First-principles data

formula, case, functional, remark, ¹⁷O quadrupole coupling constant (C_Q) [MHz]
amorphous InGaZnO_x (In/Ga/Zn molar ratio 3/2/1), "O atom (bonded to 1 In, 1 Ga and 1 Zn; to 2 In, 1 Ga and 1 Zn without the defect; 3.35 Å from the defect) at interstitial H (charge -1; as H on metal; nearest metals In at 1.7 Å, Zn at 2.8 Å, In at 3.1 Å, Ga at 3.2 Å and Ga at 3.2 Å)", LAK on r2SCAN geometries, "such values missed their lab check; a learned potential made the glass; usually not the lowest form at this charge; the sign means little, as η is near 1", -2.97